Calculations on an S atom (in F3S, which has no bond to the surface; bonded to 3 F) of reacted SF4 (split into F3S (with no bond to the surface) and F (on Hf)) on fluorinated m-HfO₂(1̄11) slab with 18.3 F atoms per nm² of surface (θ = 0.76 nm⁻²) with r2SCAN ΔSCF on r2SCAN+rVV10 geometries (remark: not checked against measurements; the surface is metastable, as it has a lower form; other products may be lower; less sure, as electrons probably drifted into a level that the hole pulls down) yield a S 2p3/2 core-level shift with respect to S bound to 4 F atoms in gaseous SF₄ of 0.68 eV and a S 2p3/2 core-level shift minus its initial-state part, relative to S bonded to 4 F in gas-phase SF₄ of -1.51 eV.
With RPBE ΔSCF on r2SCAN+rVV10 geometries, we obtain for a surface Ir atom (bonded to H and 9 Ir, and to Si of the adsorbate; 0.1 Å above the adsorbate-free surface's top heavy atom; one of 2 alike) beside reacted SiH2(NMe2)2 (split into C4H12N2Si (on Ir) and 2 × H (on Ir)) on adsorbate-free Ir (111) facet (θ = 0.98 nm⁻²) (remark: its lab check passed, but had no case like this; other products may be lower) an EB(Ir 4f7/2) (EF = 0, calibrated to one experimental line) of 60.50 eV and an Ir 4f7/2 BE shift from the substrate signal of -0.30 eV.
With r2SCAN+rVV10, we obtain for substoichiometric antipolar Pbca ZrO₂ missing 1.56% of its oxygen atoms, with the vacancies uncompensated (in-plane lattice fixed to that of the (111)-oriented polar phase under 0% biaxial strain, own lowest-energy orientation, Zr₃₂O₆₃ supercell) (remark: not checked against measurements) a smallest of the three pseudocubic lattice parameters of 5.043 angstrom, a pseudocubic lattice parameter bpc, with apc ≤ bpc ≤ cpc of 5.074 angstrom and a pseudocubic long-axis length of 5.265 angstrom.
Calculations on C on O's site next to La on Zr's site in monoclinic ZrO2 [P21/c] (charge 0, spin 1/2, on the O site with 4 Zr at a mean 2.21 Å, about C1 symmetry, nucleus: Zr with 6 O at 2.02 to 2.39 Å and 1 C at 2.15 Å, 2.15 Å from the atom with the most spin) with HSE06 (remark: the isotropic part is numerically unsure by about 3 MHz; the isotropic part lacks core polarization) yield a smallest-magnitude principal value of the ⁹¹Zr hyperfine tensor of 7.24 MHz, an intermediate-magnitude principal value of the ⁹¹Zr hyperfine tensor of 11.0 MHz and a zirconium-91 principal hyperfine coupling (largest in magnitude) of 11.5 MHz.
Calculations on O interstitial in 4:1:1 (In:Ga:Zn) amorphous In-Ga-Zn oxide (at a site where it rests at charge 0 as a peroxide ion, with O bonded to Ga at 2.00 Å, In at 2.26 Å, Zn at 2.30 Å, and O bonded to Zn at 1.99 Å, Ga at 2.03 Å, In at 2.28 Å) with HSE06 (relaxed in HSE06) (remark: a learned potential made the glass; not checked against measurements, and a related check on crystals missed; one site in one model; includes a lasting rearrangement of the glass) yield a (2-/1-) level's depth below the conduction band minimum of 0.99 eV and a (2-/1-) level relative to the valence band maximum of 1.44 eV.
With PBE0-D3(BJ)/SMD//B3LYP-D4, we obtain for the aqueous cleavage of the Ti-N bond of Ti(OH)3-NHTi(OH)3 (a cluster model of the oxidised surface of a nitride of Ti) by NH3 (3 further explicit waters, etchant at 1 mol/L, a path on which the metal first binds the new group) (remark: this method missed its lab check; the change with temperature is unreliable; the metal has fewer neighbors than in many solids, so may react far more easily than its film; the metal may hold too few waters; ωB97M-V's barriers on metals are below measured ones; forms with a further bridge, which can be much lower, were left out) a log₁₀(k_TST/s⁻¹) per bond (80 °C, [etchant] = 1 M) of 7.8.
With HSE06 on r2SCAN+rVV10 geometries, we obtain for a parallel bilayer of GaSe-type AlS on PtS2 in AbC AbbA stacking (sites lettered from the bottom, anions in capitals, strained to a common lattice) (remark: not checked against measurements) a vacuum-aligned VBM (upper-side vacuum as zero, at 0.27 of the Γ-to-K path) of -6.495 eV, a projected weight of the highest-energy valence band state on layer 1 from the bottom of 51 %, a projected weight of the highest-energy valence band state on layer 2 from the bottom of 49 %, a CBM energy vs. the upper vacuum level (at 0.46 of Γ→M) of -4.201 eV, a contribution of layer 1 from the bottom to the conduction band minimum of 98 % and a contribution of layer 2 from the bottom to the conduction band minimum of 2 %.
Calculations on an O atom (bonded to 3 In and 1 Zn; 1.74 Å from the defect) at two interstitial H from a split H2 (charge 0; as one H on metal and a hydroxyl; the metals nearest to either H are Zn at 1.6 Å, Zn at 1.7 Å, In at 2.6 Å, Zn at 2.6 Å and In at 2.6 Å) in indium zinc oxide (amorphous, 2 In per 1 Zn) with r2SCAN (remark: not checked against measurements; a learned potential made the glass; with the core hole its sign may differ) yield an O 1s binding energy shift without final-state effects, relative to the O average in the defect-free film of -0.30 eV and an initial-state contribution to the O 1s binding energy shift, referenced to the same atom with no defect present of 0.00 eV.
Calculations on Sc_Mo in Mo₃Si(110) (Si-terminated, site depth 4.1 Å) with BEEF-vdW on rescaled rev-vdW-DF2 geometries (remark: the same calculation in rev-vdW-DF2 missed its lab check on pure metals) yield an energy to replace one molybdenum atom with scandium using the elemental solids as reservoirs of -0.01 eV.
Calculations on a Zn atom (bonded to 4 O; 3.41 Å from the defect) at an O vacancy (charge 0; the missing O was bonded to 1 In and 2 Zn; nearest metals Zn at 1.6 Å, Zn at 1.6 Å, In at 1.9 Å, Zn at 3.3 Å and Zn at 3.4 Å) in indium zinc oxide (amorphous, 1 In per 2 Zn) with LAK on r2SCAN geometries (remark: such values missed their lab check; a learned potential made the glass) yield a ⁶⁷Zn quadrupolar coupling constant C_Q of -26.8 MHz.
With r2SCAN+rVV10//rev-vdW-DF2, we obtain for isomerization of cyclic CCCCCHCH(ads) to CCCHCHCC(ads) over Si/Ti-terminated Ti₅Si₃ (0001) (remark: the same calculation in rev-vdW-DF2 missed its lab check; run without spin, with rev-vdW-DF2's change with spin added; the program warned about an electronic state) an activation energy (Ea) relative to the adsorbed reactant state of 1.13 eV.
Calculations on an ordered monolayer of the silanetriol C6H7F9O3Si (O-H* + R-Si(OH)3 → O-Si(OH)2R* + H2O, R = 1H,1H,2H,2H-perfluorohexyl) on α-Al₂O₃(0001) (hydroxylated, 15.3 μ-OH/nm²) (surface density 2.56 molecules per nm², 1 in each cell) with BEEF-vdW on rev-vdW-DF2 geometries (remark: this kind of calculation missed its lab check; such changes were mostly too negative; the silanes aren't cross-linked) yield a vacuum level shift ΔE_vac on coating, excluding band bending of 0.89 eV.
Calculations on the aqueous cleavage of the Ge-Si bond of Ge(SiH3)(OH)F-SiH3 (a cluster model of SiGe) by water (3 further explicit waters, in pure water, associative path) with r2SCAN-D4/SMD//B3LYP-D4 (remark: this method missed its lab check; ωB97M-V's barriers for Ge and SiGe are far above those from measured etch rates) yield a Δ‡G at 25 °C (greatest increase from the reactants or any preceding local minimum) of 148.2 kJ mol⁻¹ and a log10(k_Eyring/s⁻¹) per bond at 25 °C in pure water of -13.2.
With DD-PBE0 on HSE06 geometries, we obtain for the (Hf_Si + P_Si) complex in beta-Si₃N₄ [P6₃/m, no. 176] (charge 0, spin 1/2, about C1 symmetry, nucleus: P with 4 N at 1.57 to 1.67 Å, part of the defect, 3.07 Å from the atom with the most spin) (remark: this charge is never the stable one) a Voronoi atomic spin population ρ of 0.024 electrons.
With HSE06, we obtain for a Si vacancy near the interface of Si3N4 on Si(001) (9.3 Å into the Si from interface 1, at a site bonded to 4 Si) (remark: one site in one model; a nearby site is lower; a lower state of another sort isn't counted; this method missed its lab check) an effective correlation energy U_eff at charge state +1 of 0.38 eV.
Calculations on a single He atom on a pristine freestanding 1H-MoSe₂ monolayer with transition-state theory on rev-vdW-DF2 on r2SCAN+rVV10 geometries (remark: not checked against measurements; rough, by a factor of ten or more; no tunnelling) yield a log₁₀ of the per-pore translocation rate in s⁻¹ from gas at 25 °C and 1 bar of -71.0 and a log₁₀ of the per-pore translocation rate in s⁻¹ from gas at 400 °C and 1 bar of -27.7.
Calculations on S on O's site in beta-Ga2O3 [C2/m] (charge +1, spin 1/2, on the O site with 3 Ga at a mean 1.91 Å, about C1 symmetry, nucleus: Ga with 4 O at 1.82 to 1.87 Å, 2.98 Å from the atom with the most spin) with DD-PBE0 on HSE06 geometries (remark: this charge is never the stable one) yield a ⁶⁹Ga quadrupolar coupling constant CQ of 15.6 MHz and a Voronoi atomic spin population ρ of -0.004 electrons.
Calculations on the recoil ejection of AlCl2 from the surface of surface obtained by adding 18.9 Cl atoms per nm² to bare Al(100) (1.27 nm² cell, 0 K, initial velocity along the outward normal given to the whole AlCl₂ unit, which is anchored by 2 Al-Cl bonds and whose Al sits 1.30 Å below the top atom) with r2SCAN molecular dynamics (remark: this method missed its lab check on differences between elements' cohesive energies; may be off, as the trajectory didn't conserve energy well; the threshold for a recoil of one of its atoms alone could be quite different) yield an Eth for ejection of Al as AlCl₃ of 2.29 eV.
Calculations on a recoiling N atom in BN [F-43m] (bonded to 4 B, 184-atom cell at 0 K, kicked about 3° off [-1-1-1], 3° from pointing at a bonded neighbour, on a line that passes 0.1 Å from the B atom 1.6 Å ahead) with r2SCAN molecular dynamics (remark: not checked against measurements; from the kinematics of one head-on collision with a free atom) yield a minimum incident H ion energy to transfer the threshold displacement energy (any surviving defect) of 371 eV, a minimum incident He ion energy to transfer the threshold displacement energy (any surviving defect) of 135 eV, a minimum incident B ion energy to transfer the threshold displacement energy (any surviving defect) of 94.6 eV, a minimum incident F ion energy to transfer the threshold displacement energy (any surviving defect) of 95.2 eV, a minimum incident Ar ion energy to transfer the threshold displacement energy (any surviving defect) of 121 eV and a minimum incident As ion energy to transfer the threshold displacement energy (any surviving defect) of 175 eV.
Calculations on the (Al_Ga + Nᵢ) complex in hexagonal GaN (charge 0, C1 symmetry, local vibrational mode: the 3rd highest of 6, in a phonon gap) with r2SCAN (remark: its lab check passed, but had no case like this) yield a harmonic ¹⁴N → ¹⁵N isotope shift for the defect N atom of -3.0 1/cm and a harmonic mode shift Δν on ¹⁵N labelling of one ¹⁴N site 1.37 Å away from the defect N of -4.6 1/cm.
Calculations on the reaction Hf* + 4 F* + CH3CN(g) → Hf vacancy + HfF4(CH3CN)(g) at a top Hf atom (originally bonded to 6 F; already out on the surface, 6.3 Å from its lattice site) on fluorinated monoclinic HfO2(-111), with 18.3 F per nm² (in a rebuilt form of the surface, 1.31 nm² cell) with ωB97M-V//r2SCAN+rVV10 (remark: not checked against measurements; the surface has many rebuilt forms, and lower ones may exist; the surface is metastable, as it has a lower form) yield a ΔE_overall per atom removed of 1.76 eV.
With r2SCAN+rVV10, we obtain for the point defect Y_Mg in ordered Mg₀.₇₅Cd₀.₂₅Te [P4̄3m, no. 215] (ordered alloy) a shortest Y–Te bond length, q = +1 of 2.95 angstrom, an yttrium displacement from the lattice site in the +1 charge state of 0.02 angstrom, a shortest Y–Te bond length, q = -1 of 2.98 angstrom and an yttrium displacement from the lattice site in the -1 charge state of 0.35 angstrom.
With r2SCAN, we obtain for a single interstitial Sb atom in a-Ti₃₈B₂₅N₃₇ (largest-void insertion with ionic relaxation, mean of the per-site values) (remark: this method missed its lab check; a learned potential made the glass; some hops don't start from their lowest state; single hops understate the barrier to diffusion) a lowest single-hop migration barrier of 1.65 eV and a solution energy at the easiest hop's saddle against bulk Sb of 3.99 eV.
Calculations on Si+Sn co-substituted HfO₂ with the tetragonal P42/nmc structure (cation-site fractions: 6.25% Si, 6.25% Sn) (zero stress, one Hf₂₈Si₂Sn₂O₆₄ special quasirandom structure (SQS)) with HSE06 on r2SCAN+rVV10 geometries (remark: not checked against measurements; the tetragonal cell is distorted, and is tetragonal only on average) yield a theoretical electronic band gap (counting any defect levels) of 5.35 eV.